Calculated properties

HfSSe, neutral Se vacancy in a sheet, 36-site supercell, all Δμ = 0 relative to the elemental phases / LDA (remark: doubtful: it includes the strain energy of another functional's geometry) / formation energy E_f 2.89 eV
LaTiAl4 [P6/mmm], (11-20) surface, 4.5 Å film / PBEsol (remark: doubtful) / DOS near EF (about ±0.2 eV) 0.780 states/eV per atom